Si dangling-bond defect backed by Ge, O and Si, one each, near the interface of HfO₂/SiO₂ on Si₀.₇₅Ge₀.₂₅(001) strained to Si, 0.6 Å into the Si0.75Ge0.25 from interface 1, the upper (001) face of Si0.75Ge0.25 against SiO2, total charge 0, reaction: Si• + HF → Si-F + H | RPBE (remark: one path at one site in one model; the released atom ends up bonded, not free; not checked against measurements) | reverse barrier 1.54 eV
a single Rh adatom at a B step (with a triangular microfacet), with Ge in every second site of its edge, of Rh(111) | transition-state theory on r2SCAN+rVV10 with PBEsol's prefactor (remark: this method missed its lab check on barriers; the adatom is metastable, as it's lower once it enters or rearranges the surface; the slab's magnetism may be an artefact; the added element's arrangement is assumed) | per-path rate constant for interlayer hopping down the step at 25 °C 1800 s⁻¹ | per-path rate constant for interlayer hopping down the step at 100 °C 120000 s⁻¹ | per-path rate constant for interlayer hopping down the step at 250 °C 1.4e+07 s⁻¹ | per-path rate constant for interlayer hopping down the step at 400 °C 2e+08 s⁻¹
*CHCC → *CCC + *H on theta-CuAl₂(001) (Al-terminated) | optB88-vdW//rev-vdW-DF2 (remark: not checked against measurements; the surface itself rearranges) | reaction energy E_rxn, non-interacting separate adsorbates 0.85 eV
the aqueous cleavage of the Ge-Si bond of Ge(SiH3)(OH)2-SiH3 (a cluster model of SiGe) by two HF, 3 further explicit waters, etchant at 1 mol/L, its parts already together, direct path with no adduct | PBE0-D3(BJ)/SMD//B3LYP-D4 (remark: this method missed its lab check; the change with temperature is unreliable; ωB97M-V's barriers for Ge and SiGe are far above those from measured etch rates) | log10(k_Eyring/s⁻¹) per bond at 80 °C with 1 mol/L pre-associated etchant -10.8
near-interface C dangling bond with three Si neighbours in SiO₂ on the polar 4H-SiC surfaces, 0.8 Å into the 4H-SiC from interface 2, the C face, (000-1), of 4H-SiC against SiO2, total charge +1, reaction: C-H → bare C + H in a nearby bond | HSE06 + transition-state theory with a kT/h prefactor (remark: one path at one site in one model; the bonds that change differ from those named; this method missed its lab check) | log10(k_rev/s⁻¹) with zero-point energy correction at 125 °C 1.6 | log10(k_rev/s⁻¹) with zero-point energy correction at 400 °C 6.4
gaseous WO(OMe)2⁻, doublet, anion of: dimethoxooxotungsten | ωB97X-D3(BJ) | shortest centre–ligand W–O bond distance 1.719 Å | largest W–O separation between centre and ligand 1.951 Å | smallest O–W–O bond angle 116 deg | largest O–W–O bond angle 124 deg
amorphous HfO₂ with 6.7×10¹⁴ OH/cm², tetrakis(dimethylamido)hafnium adsorbed on a full inhibitor layer of hexanethiol (bound by HexSH + OH* → C6H13S* + H2O; 4.2 per nm²), less one molecule per cell,, lateral cell area 1.19 nm², under 10 Pa of gas | transition-state theory on optB88-vdW//r2SCAN+rVV10 (remark: not checked against measurements; one patch of a glass that a learned potential made; the reference layer relaxed to a lower form; with estimated vibrations) | log10 of the fractional coverage of physisorbed or chemisorbed intact molecules in equilibrium with the gas at 250 °C, not counting reactions -5.5
gaseous GeCl2(NH2)2⁺, doublet, cation of: diaminodichlorogermane | ωB97X-D3(BJ) | Ge partial atomic charge (Hirshfeld) 0.57 e | Hirshfeld partial charge on each chlorine atom 0.00 e | Hirshfeld partial charge of each amido group 0.22 e | Hirshfeld spin population on the Ge atom 0.01 | Hirshfeld spin on each Cl 0.00 | spin population on each amido ligand from Hirshfeld analysis 0.50
Pt(111)/w-Al₀.₆₇Sc₀.₃₃N(0001)/Pt(111) capacitor in short circuit, 8 cation planes thick, ordered alloy with zigzag chains of the rarer cation, at +1% biaxial strain, fcc Pt strained to fit the film, abrupt single-domain model | PBEsol on r2SCAN+rVV10 geometries (remark: the same calculation in HSE06 missed its lab check) | electron injection barrier at the electrode from which the polarization points away 1.44 eV | conduction-band offset from the electrode Fermi level (P toward the interface) 1.63 eV | φBp at the interface where P points from the electrode into the film 1.16 eV | p-type SBH (polarization into the interface) 0.97 eV
gaseous MoCl4(OEt), name: tetrachloro(ethoxo)molybdenum | ωB97M-V//ωB97X-D3(BJ) (remark: not checked against measurements; far from the other functionals) | vertical ionization potential 9.11 eV
Cl⁻ formation from gaseous SbCl₂Br by electron-induced ion-pair dissociation, leaving SbClBr⁺ | CCSD(T)//ωB97X-D3(BJ) (remark: not checked against measurements) | Eth (thermochemical, 0 K) 7.96 eV
amorphous oxide of In and Ga in the atomic ratio 1:2, O atom (bonded to 2 In and 2 Ga; to 2 In and 1 Ga without the defect; 3.99 Å from the defect) at interstitial H (charge -1; as a hydroxyl; nearest metals Ga at 2.5 Å, In at 2.6 Å, Ga at 2.7 Å, In at 2.7 Å and In at 3.5 Å) | LAK on r2SCAN geometries (remark: such values missed their lab check; a learned potential made the glass; metals trap two of the electrons, and in HSE06 such forms are almost never as stable as charge +1; includes a lasting rearrangement of the glass) | ¹⁷O quadrupolar coupling constant C_Q 2.39 MHz
TiO₂:Sc,Li (rutile, 1 Sc_Ti + 1 Li_i in 8 f.u.), most stable ordering identified (P1), optimized at zero stress, undistorted rutile axes labeled so that a ≤ b | PBEsol on r2SCAN+rVV10 geometries (remark: not checked against measurements) | site-averaged aa component of the Ti Born effective charge tensor 5.47 e | average Born dynamical charge of Ti along b 5.91 e | mean Ti Born charge Z* parallel to the c axis 7.04 e | site-averaged aa component of the Sc Born effective charge tensor 4.30 e | average Born dynamical charge of Sc along b 4.31 e | mean Sc Born charge Z* parallel to the c axis 5.18 e
amorphous multicomponent oxide with In, Ga and Zn cations in a mole ratio of 1:3:2, O atom (of a hydroxyl; neighbours Ga at 2.05 Å (which has 5 O), In at 2.28 Å (5 O), In at 2.34 Å (6 O); H at 0.991 Å; 0.99 Å from the defect) at interstitial H (charge +1; as a hydroxyl; nearest metals Ga at 2.4 Å, Zn at 2.6 Å, In at 2.6 Å, Ga at 2.7 Å and Zn at 2.9 Å), broadening = 1 eV, energy calibrated to expt. ZnO peak | r2SCAN with a full core hole (remark: such values missed their lab check; a learned potential made the glass) | rising-edge energy at 0.25 Mb in the O K-edge absorption spectrum 533.39 eV | spectral centroid Ec of the oxygen K-edge absorption in the range 528 to 548 eV 539.36 eV | energy position of peak 1 of 3 in the O K-edge X-ray absorption near-edge structure 536.5 eV | O K-edge photoabsorption peak location (no. 2 of 3) 538.9 eV | O K-edge XAS peak energy E_peak (3rd of 3) 541.6 eV
supported Ir_2 cluster on a single layer of WSe₂ | r2SCAN+rVV10 (remark: this method missed its lab check; reactions weren't searched for, so a lower one may exist) | energy of the surface-bond-breaking configuration relative to the lowest-energy intact configuration -2.53 eV
ScAl7N8 (Cm), Fe on Sc's site, an ordered alloy | DD-RSH-CAM | shortest Fe–N bond length, q = -1 2.03 Å | Fe off-site displacement, q = -1 0.04 Å
gas-phase electron–MoCl₆ collision process yielding the MoCl₅⁺ fragment ion, a neutral Cl atom and 2 free electrons | PBE0-D3(BJ)//ωB97X-D3(BJ) (remark: not checked against measurements) | Eth (thermochemical, 0 K) 10.48 eV
amorphous multicomponent oxide with In, Ga and Zn cations in a mole ratio of 1:3:6, In atom (neighbours O at 2.04, 2.09, 2.18, 2.18 and 2.42 Å; nearest metal Ga at 3.04 Å; 5.27 Å from the defect) at an O vacancy holding one H (charge 0; as H on metal; the missing O was bonded to 2 In, 1 Ga and 1 Zn; nearest metals In at 1.9 Å, Zn at 2.0 Å, Ga at 2.6 Å, In at 2.6 Å and Zn at 3.0 Å) | HSE06 on r2SCAN geometries (remark: a learned potential made the glass; this form is never the stable one in HSE06) | s-orbital spin population in the atom's PAW sphere 0.006 electrons | p component of the local spin magnetization in the PAW sphere 0.007 electrons | d spin density integrated over the atom's PAW sphere 0.007 electrons
wurtzite GaN (P63mc), Ge on Ga's site next to a vacancy of Ga, charge +1, spin 3/2, about C1 symmetry, nucleus: N with 3 Ga at 1.92 to 1.94 Å, 3.6 Å from the atom with the most spin, mean of 2 alike | DD-PBE0 on HSE06 geometries (remark: the ground state is unsure) | ¹⁴N isotropic hyperfine coupling constant 10.8 MHz | dipolar hyperfine coupling T of ¹⁴N (A∥ = A_iso + 2T) 12.6 MHz | quadrupolar coupling constant CQ for nitrogen-14 4.11 MHz | atomic spin population (Voronoi partitioning) 0.834 electrons
Mg₂Ir₅ZnB₂ (P4/mbm), geometry optimized at the r²SCAN level | DFT (r2SCAN) | specific Sharvin conductance, (001) plane 0.834 ×10¹⁵ S/m² | specific Sharvin conductance, (100) plane 0.421 ×10¹⁵ S/m² | specific Sharvin conductance, (110) plane 0.393 ×10¹⁵ S/m² | specific Sharvin conductance, (101) plane 0.809 ×10¹⁵ S/m² | specific Sharvin conductance, (111) plane 0.789 ×10¹⁵ S/m²
4H-SiC(0001̄) with bilayer steps and an adsorbed H layer, reaction Al(CH3)3(g) + H* → Al(CH3)2* + CH4(g) (exchange with a surface group; the two bonds swap partners) at a surface Si atom at a step's edge, surface supercell of 2.62 nm² | HSE06-D3(BJ)//r2SCAN+rVV10 (remark: not checked against measurements) | adsorption energy of the reactant before it reacts (negative values mean binding) -0.88 eV | energy of the separated products relative to the separated reactants -0.35 eV | energy change from separated reactants to products still adsorbed on the surface -0.52 eV | ΔE_des of the gaseous product 0.17 eV
GaP (gallium(III) phosphide), C substitutional on Ga (CGa), [defect] = 1×10²⁰ cm⁻³, q = +1, ignoring scattering from mobile carriers | PBEsol (partly with r2SCAN force constants) + T-matrix and Boltzmann transport (remark: the same calculation in r2SCAN missed its lab check on dopants that give free carriers; the defect's scattering is probably a little low) | κL reduction at 300 K 46 % | 1/κ_defective − 1/κ_pristine at 300 K 8.7 m K/kW
wurtzite Al₀.₆₇Sc₀.₃₃N(0001) film sandwiched between Nb-terminated NbN(111) electrodes under short-circuit conditions, 8 cation layers thick, ordered alloy with zigzag minority-cation chains, rock-salt NbN strained to match the film, abrupt single-domain model, interface with the polarization pointing away from it | r2SCAN+rVV10 (remark: not checked against measurements; the electrode is strained by up to 5.0%) | number of contacts per unit area between film N and electrode Nb atoms 10.9 per nm² | minimum d(N–Nb) across the interface (film N, electrode Nb) 2.08 Å | interatomic distance averaged over N(film)···Nb(electrode) contacts 2.13 Å | number of contacts per unit area between film Sc and electrode Nb atoms 10.9 per nm² | minimum d(Sc–Nb) across the interface (film Sc, electrode Nb) 3.12 Å | interatomic distance averaged over Sc(film)···Nb(electrode) contacts 3.14 Å
alpha-aluminium oxide, interstitial N atom (Nᵢ), charge 0, spin 1/2, about C1 symmetry, nucleus: Al with 5 O at 1.83 to 2.08 Å and 1 N at 1.92 Å, 1.92 Å from the atom with the most spin | PBEsol on HSE06 geometries (remark: the isotropic part lacks core polarization) | isotropic ²⁷Al HFCC -15.0 MHz | b(²⁷Al) = (A∥ − A_iso)/2 0.78 MHz
H_O (one H on an O site) in amorphous In-Ga-Zn oxide with In:Ga:Zn = 1:1:4 | DFT (r2SCAN) (remark: a learned potential made the glass; not checked against measurements; leaves out levels buried in the valence band; some of its traps are shallow in r2SCAN, and may ionise in a larger cell) | σ(occupied KS defect level) over sites, q = -1 0.31 eV
dimerized Si(100)-(2×1) slab bearing one OH per dimer along one side of the row and one H per dimer along the other, reaction O-[C3H9Si]* + MoO2Cl2 → O-MoOCl2(O[C3H9Si])* at a full inhibitor layer of (dimethylamino)trimethylsilane (bound by SiMe3(NMe2) + H* → SiC3H9* + C2H7N; 3.4 per nm²), supercell area of 1.18 nm² | optB88-vdW//r2SCAN+rVV10 (remark: not checked against measurements) | apparent barrier (transition state vs. separated reactants) 1.92 eV | activation energy from the adsorbed state 2.36 eV | reaction energy from the separated reactants to the adsorbed products 0.44 eV
InGaZnO₄ in the amorphous phase, Zn atom (neighbours O at 1.94, 1.94, 1.95 and 1.98 Å; nearest metal Zn at 3.03 Å; 2.07 Å from the defect) at an O vacancy (charge +2; the missing O was bonded to 1 In, 1 Ga and 1 Zn; nearest metals In at 1.7 Å, Zn at 2.1 Å, Zn at 3.0 Å, Ga at 3.1 Å and Ga at 3.4 Å) | LAK on r2SCAN geometries (remark: such values missed their lab check; a learned potential made the glass; includes a lasting rearrangement of the glass) | C_Q (e²qQ/h) of ⁶⁷Zn -11.2 MHz | EFG asymmetry parameter η 0.66
Sb-doped InGaZnO₄ (R3m, 11.1% of Zn sites substituted, 1.4×10²¹ cm⁻³), gallium and zinc occupying different crystal layers, neutral dopant superlattice, r2SCAN cell parameters of the undoped host, SOC excluded | TASK on r2SCAN geometries (remark: the same calculation in HSE06 missed its lab check) | Fermi level with the valence band maximum set to zero 4.100 eV | absorption-edge blueshift 1.444 eV | conduction-electron optical mass m_opt 0.521 m_e | unscreened plasma frequency 1.90 eV
the gas-phase dissociation Sn(nBu)Cl2 → Sn(nBu)Cl + Cl | B2GP-PLYP-D3(BJ)//ωB97X-D3(BJ) (remark: not checked against measurements) | BDE at 0 K 2.48 eV
amorphous H₁₂Si₁₀₈ (a-Si:H, 10 at.% H), one H2 molecule | transition-state theory on r2SCAN on r2SCAN+rVV10 geometries (remark: not checked against measurements; a learned potential made the glass; for the intact gas, which may also react with the glass; uncertain by an order of magnitude or more; a real film may be far more permeable; in some cells the gas only turns or shifts at the saddle, or the barrier is only a lower bound for its path) | dilute-gas permeability at 25 °C (log10 of the value in mol/(m s Pa), median of 5 cells) -39.2 | dilute-gas permeability at 200 °C (log10 of the value in mol/(m s Pa), median of 5 cells) -29.5 | dilute-gas permeability at 400 °C (log10 of the value in mol/(m s Pa), median of 5 cells) -24.5
the gas-phase silylation SiF4 + Si2H6 → SiH3SiF3 + SiH3F | PBE0-D3(BJ)//ωB97X-D3(BJ) (remark: not checked against measurements) | H(TS) − H(separated reactants) at 298 K on the singlet (S = 0) surface 223.0 kJ mol⁻¹
aqueous cleavage of the Si-Si bond of SiH2(OH)-SiH2CH3 (a cluster model of carbon-doped silicon) by F⁻, 3 additional explicit water molecules, 1 M etchant, associative pathway, not the lowest path found | LC-ωPBE-D3(BJ)/SMD//B3LYP-D4 (remark: this method missed its lab check; rough, as a constrained structure stands in for a saddle) | Gibbs energy of activation at 25 °C taken as the largest increase from the reactants or any preceding minimum 115.0 kJ mol⁻¹